First-principles data

Within DFT (r2SCAN), an O atom (bonded to 2 In and 1 Zn; 3.75 Å from the defect) at interstitial H (charge -1; as H on metal; nearest metals Zn at 1.8 Å, Zn at 2.0 Å, Ga at 2.0 Å, Ga at 2.8 Å and Zn at 3.1 Å) in amorphous InGaZnO4 generated with a cooling rate of 3 K/ps (remark: such values missed their lab check; a learned potential made the glass; usually not the lowest form at this charge) is found to have a ¹⁷O QCC (C_Q) of 5.24 MHz and a quadrupolar asymmetry parameter η_Q of 0.46.

The reaction O-H* + Ru(EtCp)2 → O-Ru(EtCp)* + EtCpH (Ru(EtCp)2 = bis(ethylcyclopentadienyl)ruthenium) at a full inhibitor layer of (dimethylamino)trimethylsilane (bound by SiMe3(NMe2) + H* → SiC3H9* + C2H7N; 2.5 per nm²), less one molecule per cell, on OH-terminated α-cristobalite SiO2(101) (single silanols, 4.9 OH/nm²) (lateral cell area: 1.63 nm²) was studied in ωB97M-V//r2SCAN+rVV10 (remark: not checked against measurements; the separated products may be too high), where its overall energy change of reaction from isolated reactants to isolated products equals 2.00 eV.

Within RPBE-D3//r2SCAN+rVV10, PhSH adsorbed on hydroxylated monoclinic HfO2(-111), with 2.3 terminal OH and 2.3 bridging OH per nm² (non-dissociative adsorption, θ = 0.76 nm⁻²) (remark: not checked against measurements) is found to have a binding energy to the surface (negative if bound) of -1.16 eV.